Calculated properties

Q: What does r2SCAN+rVV10 with HSE06 band edges give for 1L antimonene supported on Ti (10-11) (remark: the sheet didn't stay whole; this method failed a lab check: a barrier's change between two contacts, against spectra)?
A: The electron injection barrier is 1.04 eV and the hole injection barrier is 0.425 eV.

Task: estimate the r2SCAN+rVV10 with HSE06 band edges result for NdS (100) [Fm-3m] on Cu2CdSnTe4 (001) [I-42m] (remark: this method failed a lab check: a barrier's change between two metals on one substrate; 4f levels left out).
Answer: electron injection barrier 0.487 eV and hole injection barrier 0.0250 eV

Q: What does r2SCAN with HSE06 band edges give for the Si (111)–Er5Si3 interface (remark: 4f levels left out)?
A: The electron injection barrier is 0.303 eV and the hole injection barrier is 0.816 eV.

Q: What does r2SCAN with HSE06 band edges give for the Si (001)–PtSi interface, with Li segregation (remark: this method failed a lab check: a barrier's change on adding atoms)?
A: The electron injection barrier is 0.749 eV and the hole injection barrier is 0.370 eV.

Task: estimate the r2SCAN+rVV10 with HSE06 band edges result for LaSn3 (100) [Pm-3m] on AuBr (001) [P4_2/ncm] (remark: this method failed a lab check: a barrier's change between two metals on one substrate).
Answer: electron injection barrier 2.13 eV and hole injection barrier 0.372 eV

Q: What does r2SCAN+rVV10 with HSE06 band edges give for 1L GeSe supported on Ti (10-10) (remark: the sheet didn't stay whole; this method failed a lab check: a barrier's change between two contacts, against spectra)?
A: The electron injection barrier is 0.898 eV and the hole injection barrier is 0.972 eV.

Task: estimate the r2SCAN with HSE06 band edges result for the In2AsP (110)–CoSi interface (remark: this method failed a lab check: a barrier's change between two contacts on one III–V crystal; this method failed a lab check: a barrier's change between two nitrides or other such compounds on Si or Ge).
Answer: electron injection barrier -0.0494 eV and hole injection barrier 0.800 eV

Task: estimate the r2SCAN with hybrid band edges result for the 4H-SiC/amorphous Y0.9Mg0.1O1.45 interface (remark: a learned potential made the glass; this method failed a lab check: barrier for electrons).
Answer: ΔEc (barrier for electrons) -0.118 eV

Task: estimate the r2SCAN+rVV10 with HSE06 band edges result for monolayer MoTe2 on Mo(110) (remark: this method failed a lab check: a barrier's change between two contacts, against spectra).
Answer: electron injection barrier 0.632 eV and hole injection barrier 0.744 eV

Q: What does r2SCAN+rVV10 with HSE06 band edges give for Ir (111) [Fm-3m] on AlAs (111)A [F-43m] (remark: this method failed a lab check: a barrier's change between two metals on one substrate)?
A: The electron injection barrier is 1.32 eV and the hole injection barrier is 0.662 eV.

Q: What does r2SCAN+rVV10 with HSE06 band edges give for 1L WSSe (S side down) supported on Td-WTe2 (remark: this method failed a lab check: a barrier's change between two contacts, against spectra)?
A: The electron injection barrier is 0.570 eV and the hole injection barrier is 1.36 eV.

Task: estimate the r2SCAN+rVV10 with HSE06 band edges result for 1L PtSe2 supported on Os (10-10) (remark: the sheet didn't stay whole; this method failed a lab check: a barrier's change between two contacts, against spectra).
Answer: electron injection barrier 1.30 eV and hole injection barrier 0.439 eV

Task: estimate the r2SCAN+rVV10 with HSE06 band edges result for 1L PtTe2 supported on Sc (10-10) (remark: the sheet didn't stay whole; this method failed a lab check: a barrier's change between two contacts, against spectra).
Answer: electron injection barrier 1.26 eV and hole injection barrier -0.605 eV

Task: estimate the r2SCAN+rVV10 with HSE06 band edges result for Au (111) [Fm-3m] on Mg3NF3 (100) [Pm-3m], fit 2 (remark: this method failed a lab check: a barrier's change between two metals on one substrate).
Answer: electron injection barrier 3.20 eV and hole injection barrier 2.28 eV

Task: estimate the r2SCAN+rVV10 with HSE06 band edges result for Nb (110) [Im-3m] on MgPdF6 (01-12) [R-3] (remark: this method failed a lab check: a barrier's change between two metals on one substrate).
Answer: electron injection barrier 0.857 eV and hole injection barrier 3.38 eV

Task: estimate the r2SCAN+rVV10 with HSE06 band edges result for RuAl (110)/Mg-terminated KMgF3 (001).
Answer: electron injection barrier 4.55 eV